Task: estimate the r2SCAN with hybrid band edges result for a Be2Nd2O5/GaN stack (remark: a learned potential made the glass; 4f levels left out).
Answer: VBO (barrier for holes) 1.093 eV